[PBEsol on HSE06 geometries] MgO [Fm-3m], Fe on Mg's site, charge +2, spin 2, about D4h symmetry, nucleus: Mg with 6 O at 2.06 to 2.14 Å, 3.01 Å from the atom with the most spin, mean of 4 alike: ²⁵Mg quadrupolar coupling constant CQ = -2.19 MHz, Voronoi atomic spin population ρ = 0.004 electrons